First-principles data

## gaseous N,N'-diisopropyl-N'',N''-dimethylguanidine (Hguan), C atom (bonded to 3 N), isolated molecule
HSE06 ΔSCF on r2SCAN+rVV10 geometries results
C 1s XPS binding energy on the vacuum scale with single-line experimental calibration: 292.46 eV
E$_B$(C 1s) − E$_B$(C 1s of C bonded to 4 H in gas-phase CH$_4$): 1.61 eV